Calculated properties

Crystal  System  Method  Remark  Result
bare Cu(111) slab  reaction C2H5S* → C2H4 + SH* at a full inhibitor layer of ethanethiol (bound by EtSH → C2H5S* + ½ H2; 6.1 per nm²), 1.48 nm² supercell  transition-state theory on r²SCAN+rVV10  this method missed its lab check on layers' densities and losses; with estimated vibrations  Arrhenius activation energy of the forward reaction (250 °C) 1.65 eV; log10 of the prefactor of the forward reaction in s⁻¹ (250 °C) 13.3; log10 of the rate constant of the forward reaction in s⁻¹ (250 °C) -2.5; log10 of the reverse rate constant in s⁻¹ (250 °C) 7.5
hydroxylated m-ZrO2(-111), bridging OH coverage 4.5 nm⁻²  reaction C4H12NOSi* + H* → C4H13NOSi at a full inhibitor layer of bis(dimethylamino)dimethylsilane (bound by SiMe2(NMe2)2 + H* → SiC4H12N* + C2H7N; 2.3 per nm²), 1.33 nm² supercell  transition-state theory on HSE06-D3(BJ)//r²SCAN+rVV10  r2SCAN+rVV10 missed its lab check on layers' densities and losses  Arrhenius activation energy of the forward reaction (250 °C) 0.70 eV; log10 of the rate constant of the forward reaction in s⁻¹ (250 °C) 6.0; log10 of the reverse rate constant in s⁻¹ (250 °C) 13.0; Arrhenius activation energy of desorption of the gaseous product (250 °C) 1.84 eV; log10 of the rate constant of desorption of the gaseous product in s⁻¹ (250 °C) 2.7